DFT results

crystal	case	theory	remark	result
baddeleyite-type HfO₂	interstitial Hf (Hfᵢ), defect charge of 0	DFT-r2SCAN	-	atoms-in-molecules (AIM) charge of one hafnium atom 0.0 Å from the defect's center 1.39 e; average Bader charge of 3 O atoms 2.1 Å from the defect center -1.34 e; atoms-in-molecules (AIM) charge of one oxygen atom 2.2 Å from the defect's center -1.34 e; atoms-in-molecules (AIM) charge of one oxygen atom 2.3 Å from the defect's center -1.39 e; average Bader charge of 2 Hf atoms 2.6 Å from the defect center 2.35 e; atoms-in-molecules (AIM) charge of one oxygen atom 2.7 Å from the defect's center -1.38 e
decomposition of N₂* to 2 N* on Si-terminated NiSi₂(111)	-	RPBE//rev-vdW-DF2	the surface itself rearranges; a much lower path may exist	ETS − EIS, with the adsorbed reactant as initial state 3.25 eV; apparent activation energy relative to the gas-phase reactant 3.29 eV